1. Fe2 Pd1 Pt1 [I4/mmm, tetragonal], neutral missing Pt atom (V_Pt), 32-atom cell, from the pure elements: SevenNet-l3i5 (machine-learned potential) defect formation enthalpy ΔH_f 2.47 eV
2. As3 Sn4 [R-3m, rhombohedral], neutral missing Sn atom (V_Sn) (3-fold site), 28-atom cell, Sn-rich: r²SCAN+rVV10 (remark: doubtful: it includes the strain energy of another functional's geometry) defect formation enthalpy ΔH_f 1.03 eV
3. Cd1 Pb2 Sn3 Te6 [P4/mmm, tetragonal], neutral missing Te atom (V_Te) (next to 4 Cd and 2 Sn), 24-atom cell, from the pure elements: RPBE (remark: doubtful: it includes the strain energy of another functional's geometry) defect formation enthalpy ΔH_f 1.74 eV
4. Si4CGe3 [Amm2], neutral H interstitial, 32-atom cell, from the pure elements: DFT (LDA) (remark: doubtful: it includes the strain energy of another functional's geometry) defect formation enthalpy ΔH_f -1.28 eV
5. Al1 In2 P2 Sb1 [I4mm, tetragonal], neutral Sb antisite on the P site (Sb_P) (next to 5 In), 30-atom cell, from the pure elements: DFT (PBEsol) (remark: doubtful: it includes the strain energy of another functional's geometry) defect formation enthalpy ΔH_f -0.22 eV
6. β-silicon nitride, neutral N self-interstitial (N_i), 28-atom cell, Si-rich: PET-OMat-S (machine-learned potential) defect formation enthalpy ΔH_f 6.95 eV
7. Pb2F2ClBr [P4mm], neutral Pb-on-Br antisite, 24-atom cell, from the pure elements: DFT (PBE) (remark: doubtful: it includes the strain energy of another functional's geometry) defect formation enthalpy ΔH_f 4.71 eV
8. cuprite-type silver oxide, neutral missing O atom (V_O), 48-atom cell, Ag-rich: DFT (r2SCAN) defect formation enthalpy ΔH_f 0.29 eV
9. Ag1 O1 P1 Th1 [P4/nmm, tetragonal], neutral F at an interstitial site (F_i), 32-atom cell, from the pure elements: DFT (PBEsol) defect formation enthalpy ΔH_f -0.96 eV
10. Al12 Mo1 [Im-3, cubic], neutral Mo antisite on the Al site (Mo_Al), 26-atom cell, Al-rich: DFT (PBEsol) defect formation enthalpy ΔH_f 2.16 eV
11. rh-indium oxide, neutral missing In atom (V_In), 30-atom cell, O-rich: DFT (PBE) defect formation enthalpy ΔH_f 4.46 eV
12. Al2 P1 Sb1 [P-4m2, tetragonal], neutral missing Sb atom (V_Sb), 32-atom cell, from the pure elements: DFT (PBE) defect formation enthalpy ΔH_f 2.30 eV
13. Ge1 Se1 Sn2 Te2 [P3m1, trigonal], neutral missing Sn atom (V_Sn) (next to 6 Te), 24-atom cell, from the pure elements: DFT (PBEsol) (remark: doubtful) defect formation enthalpy ΔH_f 0.84 eV
14. In5P3Sb2 [Cm], neutral P vacancy (site 3 of 3), 30-atom cell, from the pure elements: PW91 (remark: doubtful: it includes the strain energy of another functional's geometry) defect formation enthalpy ΔH_f 1.92 eV
15. Ga3 O7 P1 [R3m, rhombohedral], neutral missing O atom (V_O) (3-fold site), 33-atom cell, from the pure elements: SevenNet-l3i5 (machine-learned potential) defect formation enthalpy ΔH_f 4.62 eV
16. In1 N2 Sc1 [Amm2, orthorhombic], neutral missing In atom (V_In) (site 3 of 3), 24-atom cell, from the pure elements: optB88-vdW (remark: doubtful: it includes the strain energy of another functional's geometry) defect formation enthalpy ΔH_f 4.22 eV
17. Al5 In1 N6 [P2/m, monoclinic], neutral missing N atom (V_N) (site 3 of 4), 24-atom cell, from the pure elements: LAK (remark: doubtful: it includes the strain energy of another functional's geometry) defect formation enthalpy ΔH_f 4.66 eV
18. N2 V1 W1 [Imm2, orthorhombic], neutral missing N atom (Va_N), 32-atom cell, from the pure elements: PET-OMAD-S (machine-learned potential) defect formation enthalpy ΔH_f 2.35 eV
19. Cu2 Ni1 [I4/mmm, tetragonal], neutral missing Ni atom (V_Ni), 27-atom cell, Cu-rich: DFT (PBE) defect formation enthalpy ΔH_f 1.28 eV
20. Al2 As1 In1 P2 [P3m1, trigonal], neutral missing Al atom (V_Al) (next to 1 As and 3 P), 24-atom cell, from the pure elements: vdW-DF2 (remark: doubtful: it includes the strain energy of another functional's geometry) defect formation enthalpy ΔH_f 4.19 eV
21. rock-salt protactinium nitride, neutral C at an interstitial site (C_i), 32-atom cell, Pa-rich: DFT (PBEsol) defect formation enthalpy ΔH_f 3.01 eV
22. aluminum antimonide [P3m1, trigonal], neutral Al antisite on the Sb site (Al_Sb), under +1% of biaxial strain in the (0001) plane, 36-atom cell, Al-rich: SCAN (remark: doubtful: it includes the strain energy of another functional's geometry) defect formation enthalpy ΔH_f 2.25 eV
23. bismuth oxyselenide [I4/mmm, tetragonal], neutral Se self-interstitial (Se_i), 25-atom cell, from the pure elements: DFT (PBEsol) defect formation enthalpy ΔH_f 2.31 eV
24. rhombohedral GST124, neutral missing Ge atom (V_Ge), 28-atom cell, from the pure elements: optB88-vdW defect formation enthalpy ΔH_f 0.73 eV
25. Mg2Zr3O8 [P63mc], neutral O vacancy (next to 1 Mg and 3 Zr), 26-atom cell, from the pure elements: DFT (r2SCAN) defect formation enthalpy ΔH_f 7.40 eV
26. Al3 As3 Ga2 Sb2 [P1, triclinic], neutral As self-interstitial (As_i), 30-atom cell, from the pure elements: PET-OMat-S (machine-learned potential) defect formation enthalpy ΔH_f 2.17 eV
27. Al3 Ga1 P4 [P1, triclinic], neutral missing P atom (V_P) (site 2 of 4), 32-atom cell, from the pure elements: DFT (r2SCAN) defect formation enthalpy ΔH_f 4.53 eV
28. zinc-blende SiGe [F-43m], neutral F interstitial, 32-atom cell, Ge-rich: r²SCAN+rVV10 defect formation enthalpy ΔH_f -1.28 eV
29. Al6 Ga1 P7 [Cm, monoclinic], neutral Al antisite on the P site (Al_P) (site 7 of 7), 42-atom cell, from the pure elements: DFT (PBE) (remark: doubtful: it includes the strain energy of another functional's geometry) defect formation enthalpy ΔH_f 4.53 eV
30. kyanite (Al2SiO5) [P-1], neutral Al-on-Si antisite (site 1 of 2), 32-atom cell, from the pure elements: r²SCAN+D4 (remark: doubtful: it includes the strain energy of another functional's geometry) defect formation enthalpy ΔH_f 2.48 eV
31. Al4 Ga1 In1 N6 [P3m1, trigonal], neutral missing N atom (V_N) (site 2 of 6), 36-atom cell, from the pure elements: PET-OMat-S (machine-learned potential) defect formation enthalpy ΔH_f 4.60 eV
32. B1 aluminum arsenide, neutral As antisite on the Al site (As_Al), 54-atom cell, Al-rich: DFT (PBEsol) (remark: doubtful) defect formation enthalpy ΔH_f 1.30 eV